GGA-PBE predicts that a (111) film of Au (about 12 Å thick, with Ag for the outermost Au) has a vacuum work function of 4.56 eV. optB86b-vdW gives a freestanding sheet of ordered In₀.₅Ga₀.₅S₀.₅Se₀.₅ (remark: doubtful) a CBM depth below vacuum of 4.23 eV. GGA-PBE gives a (0001) surface slab of nickel (~8 Å thick) a density of electronic states g(E) within roughly 0.2 eV on either side of the Fermi level of 1.899 states/eV per atom, a spin polarization near the Fermi level of -82.67 % and a largest local magnetic moment (spin contribution) of 0.722 μB. r²SCAN predicts that Pd_Ni in Mg₂LaNi intermetallic (Cmcm, no. 63) (Pd doping level: 16.7%) has a density of electronic states g(E) within roughly 0.4 eV on either side of the Fermi level of 0.574 states/eV per atom. SCAN predicts that Mg6As2BiSb (Fmm2) has a CBM effective mass of 0.10 m_0. PBE+D3(BJ) predicts that the (100) surface of tetragonal LaOCl (P4/nmm) (6.2 Å film) (remark: doubtful: it includes the strain energy of another functional's geometry) has a surface energy σ of 0.93 J m⁻². PET-OMAD-S (machine-learned potential) predicts that HgZnSnSe₂S₂ (C2, no. 5) has a V/N of 25.2 Å^3/atom. PBE+D4 gives a (100)-oriented Zn₃S₂Se surface (Imm2, no. 44) (3.9 Å thin film) a calculated direct band gap of 2.768 eV. PBE+D3(BJ) predicts that WSSe (Imm2, no. 44) has an a of 3.217 Å, a b-axis lattice constant of 25.14 Å, a unit-cell parameter c of 5.563 Å, a ρ of 8.706 g/cm3, a mean NN distance of 2.449 Å and a mean interlayer distance of 6.286 Å. WC predicts that ordered Sn₀.₂₅Si₀.₂₅Ge₀.₅ (P-4m2, no. 115) (remark: doubtful: it includes the strain energy of another functional's geometry) has a mixing enthalpy with respect to F-43m SiGe and F-43m SnGe of 49.42 meV atom⁻¹. GGA-PBEsol gives a (11-20)-oriented ordered CdBeS₁.₅Te₀.₅ surface (P3m1, no. 156) (7.8 Å thin film) (remark: doubtful: it includes the strain energy of another functional's geometry) a surface energy σ of 0.14 J m⁻². GGA-PBEsol gives the (11-20) surface plane of gallium aluminum oxide GaAlO₃ (R3c, no. 161) (9.8 Å thin film) a surface energy σ of 1.84 J m⁻².